Simulation summary

Calculations on Ge3SSeTe [P3m1] with HSE06@PBE yield a calculated bandgap energy of 0.4 eV.

Calculations on MoCrSb4 [P2] with GGA-PBE yield a net magnetic moment μ of 0.0 Bohr magnetons per atom.

With HSE, we obtain for Cs2ClBr [P4/mmm] (+2.4% (001) biaxial strain) a calculated bandgap energy of 5.8 eV.

Calculations on La4BiSb [Fmm2] with GGA-PBE yield a lattice parameter a of 6.626 Å, a lattice constant b of 6.627 Å, a c lattice constant of 18.41 Å, a calculated density of 7.281 g/cm3 and a mean nearest-neighbor separation of 3.347 Å.